compound & system & functional & remark & thermochemical threshold at 0 K [eV] \\
\hline
H⁻ formation from gaseous ReH$_{4}$ by electron-induced ion-pair dissociation, leaving ReH$_{3}$⁺ & - & ωB97M-V//ωB97X-D3(BJ) & not checked against measurements & 9.78 \\
the gas-phase dissociative ionization e⁻ + SnCl(NH2) → SnCl⁺ + NH2 + 2 e⁻ & - & ωB97M-V//ωB97X-D3(BJ) & not checked against measurements & 10.40 \\
the gas-phase dissociative electron attachment e⁻ + Mg(vinyl)Cl → Mg(vinyl)⁻ + Cl & - & B2GP-PLYP-D3(BJ)//ωB97X-D3(BJ) & not checked against measurements & 3.92 \\
the gas-phase dissociative ionization e⁻ + MoCl(NMe2) → Mo(NMe2)⁺ + Cl + 2 e⁻ & - & CCSD(T)//ωB97X-D3(BJ) & not checked against measurements & 10.71 \\
the gas-phase dissociative electron attachment e⁻ + Hf(CH2SiMe3)Cl3 → HfCl3 + CH2SiMe3⁻ & - & PBE0-D3(BJ)//ωB97X-D3(BJ) & not checked against measurements & 2.78 \\
electron-impact cracking of InBr$_{2}$ gas to InBr⁺ + Br + 2e⁻ & - & B2GP-PLYP-D3(BJ)//ωB97X-D3(BJ) & not checked against measurements & 10.62 \\
dissociative ionization of gaseous SnF$_{4}$(PH$_{3}$) by electron impact to give SnF$_{4}$ + PH$_{3}$⁺ + 2 e⁻ & - & B2GP-PLYP-D3(BJ)//ωB97X-D3(BJ) & not checked against measurements & 10.31 \\
the gas-phase dissociative electron attachment e⁻ + C2HCl3 → CCl2CH + Cl⁻ & parent molecule: trichloroethylene & B2GP-PLYP-D3(BJ)//ωB97X-D3(BJ) & not checked against measurements & 0.48 \\
gas-phase dissociative electron attachment e⁻ + MoO2(NMe2) → MoO2⁻ + NMe2 & - & r²SCAN-D4//ωB97X-D3(BJ) & not checked against measurements & 1.81 \\
gas-phase ion-pair formation e⁻ + BH(NEtMe) → BH⁻ + NEtMe⁺ (rearranged) + e⁻ & - & ωB97M-V//ωB97X-D3(BJ) & not checked against measurements & 9.59 \\
dissociative ionization of gaseous AsCl$_{2}$(SH) by electron impact to give AsCl$_{2}$ + SH⁺ + 2 e⁻ & - & r²SCAN-D4//ωB97X-D3(BJ) & not checked against measurements & 12.81 \\
the gas-phase dissociative electron attachment e⁻ + Ta(SH)2 → Ta(SH) + SH⁻ & - & CCSD(T)//ωB97X-D3(BJ) & not checked against measurements; a ground state's spin is unsure & 1.74 \\
dissociative ionization of gaseous RhF(CO)$_{2}$ by electron impact to give RhF(CO) + CO⁺ + 2 e⁻ & - & r²SCAN-D4//ωB97X-D3(BJ) & not checked against measurements; a ground state's spin is unsure & 16.02 \\
electron-impact dissociative attachment of CH$_{2}$FCN gas forming CHFCN and H⁻ & parent molecule: fluoroacetonitrile & ωB97M-V//ωB97X-D3(BJ) & not checked against measurements & 3.12 \\
gas-phase electron-impact dissociative ionization InBr + e⁻ → Br⁺ + In + 2e⁻ & - & B2GP-PLYP-D3(BJ)//ωB97X-D3(BJ) & not checked against measurements & 15.58 \\
electron-impact cracking of HfH$_{3}$Cl gas to HfH$_{3}$⁺ + Cl + 2e⁻ & - & PBE0-D3(BJ)//ωB97X-D3(BJ) & not checked against measurements & 12.89 \\
gas-phase dissociative ionization e⁻ + GaMe2(CH2tBu) → GaMe(CH2tBu)⁺ + CH3 + 2 e⁻ & - & B2GP-PLYP-D3(BJ)//ωB97X-D3(BJ) & not checked against measurements & 8.72 \\
F⁻ formation from gaseous MoSF by electron-induced ion-pair dissociation, leaving MoS⁺ & - & r²SCAN-D4//ωB97X-D3(BJ) & not checked against measurements & 9.84 \\
gas-phase dissociative electron attachment e⁻ + Ru(EtCp)(CO) → Ru(CO)⁻ + EtCp & - & ωB97M-V//ωB97X-D3(BJ) & not checked against measurements & 2.67 \\
gas-phase ion-pair formation e⁻ + GeMe2Et → GeMe2⁻ + C2H5⁺ + e⁻ & - & r²SCAN-D4//ωB97X-D3(BJ) & not checked against measurements & 9.47 \\
gas-phase dissociative electron attachment e⁻ + Ge(OH)(hfac) → Ge(hfac)⁻ + OH & hfac: hexafluoroacetylacetonato & ωB97M-V//ωB97X-D3(BJ) & not checked against measurements; a ground state's spin is unsure & 2.26 \\
gas-phase dissociative ionization e⁻ + AlMe(SH) → Al(SH) + CH3⁺ + 2 e⁻ & - & ωB97M-V//ωB97X-D3(BJ) & not checked against measurements & 11.32 \\
electron-impact dissociative attachment of InI$_{2}$ gas forming InI and I⁻ & - & ωB97M-V//ωB97X-D3(BJ) & not checked against measurements & -1.99 \\
F⁻ formation from gaseous SiF$_{2}$(NH$_{3}$) by electron-induced ion-pair dissociation, leaving SiF(NH$_{3}$)⁺ & - & B2GP-PLYP-D3(BJ)//ωB97X-D3(BJ) & not checked against measurements & 9.00 \\